DFT results

When Cd3N2 in C2/m is calculated with r2SCAN, the avg. 1NN shell distance (Cd site) is 2.429 angstrom.
When KCO2H in Cmcm, #63 is calculated with HSE06, the calculated band gap E_g is 6.03 eV.
We ran PET-OMAD-S (machine-learned potential) on SrPtAl in P-62m and found that its formation energy per atom is -0.75 eV/atom.
We ran PBEsol on CsRbLa2O4 in P-6m2 (+3% biaxial strain in the (0001) plane) and found that its V/N is 20.7 A^3/atom.
We ran LAK on Cu3Rh2 in R-3m, #166 (cell parameters taken from Au2Cu3) and found that its mean density of states in a window of roughly ±0.2 eV centred on E_F is 0.861 states/eV per atom, its degree of spin polarisation around E_F is -68.15 % and its maximum local spin moment is 1.213 Bohr magnetons.
We ran LDA on IrNb6Ni in Pm-3, #200 and found that its V/N is 16.0 A^3/atom.
We ran r2SCAN+D3(BJ) on Au2Br3Cl in Pm, #6 and found that its minimum first-shell coordination distance d_min of Br is 2.556 angstrom and its largest Br–ligand distance in the first coordination shell is 2.559 angstrom.
When Ga3Ru2 in I4/mmm, #139 is calculated with r2SCAN, the density ρ is 9.912 g/cm3, the mean distance to the closest neighbouring atom is 2.576 angstrom, the cell length a is 3.112 angstrom, the length of lattice vector c is 14.23 angstrom and the average of the 14 shortest interatomic distances from the Ga site is 2.793 angstrom.